Computed values

zinc-blende Sn₀.₅Ge₀.₅; r2SCAN+SOC; density of states within about 0.4 eV of the Fermi level: 0.040 states/eV per atom